Task: estimate the r2SCAN meta-GGA result for a free-standing 2.99 nm thick (111) film of HfN (Fm-3m) (23 atomic layers, both faces Hf-terminated, 300 K, current along [10-1]) (remark: not checked against measurements; a slightly lower magnetic state may exist).
Answer: ratio to the bulk's conductivity (at the same constant relaxation time) 0.326